crystal, space group, case, method, remark, result
tetragonal TiAl3, I4/mmm, "tantalum replacing titanium, chemical-potential range limited by precipitation of the pure elements or by vacancies forming spontaneously, without other compounds as competing phases", RPBE on r2SCAN geometries, not checked against measurements, heat of solution of bulk tantalum at the Ti-rich limit 0.22 eV; heat of solution of bulk tantalum at the Al-rich limit -1.33 eV
tetragonal CuAl2, I4/mcm, "interstitial chlorine, energetically favored site, chlorine surrounded by 4 Al, supplied by HCl decomposition giving off H2", PBEsol on rescaled r2SCAN geometries, not checked against measurements, E_sol (no ZPE) 2.10 eV; dissolution energy with r2SCAN zero-point correction 2.10 eV